According to r²SCAN, MgCu6Si2 (P4/mmm) has a shear modulus G of 28.4 GPa, an elastic modulus of 79.3 GPa, a Poisson's coefficient ν of 0.39, a density ρ of 6.34 g/cm³, a bulk modulus under hydrostatic loading of 123 GPa and an elastic anisotropy index Aᵁ of 5.4. When Ge(SO4)2 (phase not stated) is measured, the density is 3.92 g/cm³. According to r²SCAN+rVV10, Ge(SO₄)₂ (C2/c) has a shear modulus G of 12.8 GPa, an elastic modulus of 31.5 GPa, a Poisson's coefficient ν of 0.23, a density ρ of 3.11 g/cm³, a bulk modulus under hydrostatic loading of 12.4 GPa and an elastic anisotropy index Aᵁ of 7.0. According to r²SCAN, Pt3Zn2Al (Cmmm) has a shear modulus G of 80.0 GPa, an elastic modulus of 212 GPa, a Poisson's coefficient ν of 0.32, a density ρ of 14.5 g/cm³, a bulk modulus under hydrostatic loading of 199 GPa and an elastic anisotropy index Aᵁ of 0.38. At the r²SCAN+rVV10 level, Ba2TiS4 (P21/c) shows a shear modulus G of 15.8 GPa, an elastic modulus of 41.8 GPa, a Poisson's coefficient ν of 0.32, a density ρ of 3.89 g/cm³, a bulk modulus under hydrostatic loading of 38.3 GPa and an elastic anisotropy index Aᵁ of 1.7. According to r²SCAN+rVV10, ZnMnIn4S8 (Cm) has a shear modulus G of 19.6 GPa, an elastic modulus of 51.5 GPa, a Poisson's coefficient ν of 0.31, a density ρ of 4.29 g/cm³, a bulk modulus under hydrostatic loading of 43.4 GPa and an elastic anisotropy index Aᵁ of 1.2. At the r²SCAN level, Ba₂MgAl (Imm2) shows a shear modulus G of 11.6 GPa, an elastic modulus of 29.2 GPa, a Poisson's coefficient ν of 0.26, a density ρ of 3.63 g/cm³, a bulk modulus under hydrostatic loading of 19.9 GPa and an elastic anisotropy index Aᵁ of 0.96. According to r²SCAN, Ti2Ir6B (Fm-3m) has a shear modulus G of 168 GPa, an elastic modulus of 426 GPa, a Poisson's coefficient ν of 0.27, a density ρ of 17 g/cm³, a bulk modulus under hydrostatic loading of 309 GPa and an elastic anisotropy index Aᵁ of 0.00. At the r²SCAN level, V₄GeC₂P (P-6m2) shows a shear modulus G of 122 GPa, an elastic modulus of 308 GPa, a Poisson's coefficient ν of 0.26, a density ρ of 6.04 g/cm³, a bulk modulus under hydrostatic loading of 213 GPa and an elastic anisotropy index Aᵁ of 0.56. According to r²SCAN, TiNi2Pt (Cmcm) has a shear modulus G of 94.2 GPa, an elastic modulus of 248 GPa, a Poisson's coefficient ν of 0.32, a density ρ of 11.8 g/cm³, a bulk modulus under hydrostatic loading of 227 GPa and an elastic anisotropy index Aᵁ of 0.35. According to r²SCAN, CsAlF₄·2H₂O (C2/c) has a shear modulus G of 12.6 GPa, an elastic modulus of 33.6 GPa, a Poisson's coefficient ν of 0.33, a density ρ of 3.20 g/cm³, a bulk modulus under hydrostatic loading of 31.3 GPa and an elastic anisotropy index Aᵁ of 1.4. According to r²SCAN, V₇Mo₂ (C2/m) has a shear modulus G of 39.7 GPa, an elastic modulus of 112 GPa, a Poisson's coefficient ν of 0.41, a density ρ of 7.36 g/cm³, a bulk modulus under hydrostatic loading of 198 GPa and an elastic anisotropy index Aᵁ of 2.6. According to r²SCAN+rVV10, LiBaP (P-6m2) has a shear modulus G of 27.2 GPa, an elastic modulus of 67.1 GPa, a Poisson's coefficient ν of 0.23, a density ρ of 3.87 g/cm³, a bulk modulus under hydrostatic loading of 41.5 GPa and an elastic anisotropy index Aᵁ of 0.37.